First-principles data

Calculations on gas-phase CO⁺ formation via e⁻ + FeF(CO) → FeF + CO⁺ + 2e⁻ with B2GP-PLYP-D3(BJ)//ωB97X-D3(BJ) (remark: not checked against measurements; spin-contaminated; a ground state's spin is unsure) yield a 0 K thermochemical limit for the reaction of 15.49 eV.

Calculations on the gas-phase ion-pair formation e⁻ + SbMe2(iPr) → SbMe(iPr)⁺ + CH3⁻ + e⁻ with r²SCAN-D4//ωB97X-D3(BJ) (remark: not checked against measurements) yield a 0 K thermochemical limit for the reaction of 9.70 eV.

Calculations on the gas-phase dissociative electron attachment e⁻ + disilazane → SiH3NHSiH2 + H⁻ with B2GP-PLYP-D3(BJ)//ωB97X-D3(BJ) (remark: not checked against measurements) yield a 0 K thermochemical limit for the reaction of 3.27 eV.

Calculations on the gas-phase DEA reaction AlH₃(C₂H₄) + e⁻ → AlH₂(C₂H₄) + H⁻ with B2GP-PLYP-D3(BJ)//ωB97X-D3(BJ) (remark: not checked against measurements) yield a 0 K thermochemical limit for the reaction of 2.29 eV.

Calculations on the gas-phase dissociative electron attachment e⁻ + ZnHPh → ZnH⁻ + Ph with r²SCAN-D4//ωB97X-D3(BJ) (remark: not checked against measurements) yield a 0 K thermochemical limit for the reaction of 2.52 eV.

Calculations on the gas-phase dissociative electron attachment e⁻ + BMe2(NHtBu) → BMe(NHtBu)⁻ + CH3 with B2GP-PLYP-D3(BJ)//ωB97X-D3(BJ) (remark: not checked against measurements) yield a 0 K thermochemical limit for the reaction of 4.23 eV.

Calculations on the gas-phase dissociative electron attachment e⁻ + TiMe2 → TiMe + CH3⁻ with PBE0-D3(BJ)//ωB97X-D3(BJ) (remark: not checked against measurements) yield a 0 K thermochemical limit for the reaction of 2.67 eV.

With r²SCAN-D4//ωB97X-D3(BJ), we obtain for the gas-phase dissociative ionization e⁻ + Rh(CO)(PMe3) → Rh(PMe3) + CO⁺ + 2 e⁻ (remark: not checked against measurements) a 0 K thermochemical limit for the reaction of 15.88 eV.

Calculations on the gas-phase dissociative ionization e⁻ + CuH → Cu + H⁺ + 2 e⁻ with ωB97M-V//ωB97X-D3(BJ) (remark: not checked against measurements) yield a 0 K thermochemical limit for the reaction of 16.22 eV.

With PBE0-D3(BJ)//ωB97X-D3(BJ), we obtain for the gas-phase dissociative ionization e⁻ + BMe2(OSiH3) → BMe(OSiH3) + CH3⁺ + 2 e⁻ (remark: not checked against measurements) a 0 K thermochemical limit for the reaction of 14.23 eV.

With ωB97M-V//ωB97X-D3(BJ), we obtain for the gas-phase dissociative electron attachment e⁻ + SiH2(OEt) → SiH2 + OEt⁻ (remark: not checked against measurements) a 0 K thermochemical limit for the reaction of 2.00 eV.

Calculations on the gas-phase dissociative electron attachment e⁻ + Ta(NEt2) → Ta + NEt2⁻ with r²SCAN-D4//ωB97X-D3(BJ) (remark: not checked against measurements; an atom's spin-orbit lowering may be too small) yield a 0 K thermochemical limit for the reaction of 3.05 eV.

Calculations on the gas-phase dissociative ionization e⁻ + Ge(O)Me2 → GeMe2 + O⁺ + 2 e⁻ with r²SCAN-D4//ωB97X-D3(BJ) (remark: not checked against measurements; a structure keeps a stray imaginary mode) yield a 0 K thermochemical limit for the reaction of 18.62 eV.

With B2GP-PLYP-D3(BJ)//ωB97X-D3(BJ), we obtain for the gas-phase DEA reaction CHClI₂ + e⁻ → CClI₂ + H⁻ (remark: not checked against measurements) a 0 K thermochemical limit for the reaction of 3.30 eV.

Calculations on the gas-phase dissociative electron attachment e⁻ + InMe(PH3) → In(PH3) + CH3⁻ with PBE0-D3(BJ)//ωB97X-D3(BJ) (remark: not checked against measurements) yield a 0 K thermochemical limit for the reaction of 2.22 eV.

Calculations on the gas-phase dissociative ionization e⁻ + NbO(OMe) → Nb(OMe)⁺ + O + 2 e⁻ with r²SCAN-D4//ωB97X-D3(BJ) (remark: not checked against measurements) yield a 0 K thermochemical limit for the reaction of 13.74 eV.